Calculated properties

When CaCrMoO6 (Cm) is calculated with DFT-r2SCAN, the cell volume per atom is 14.6 Å3/atom.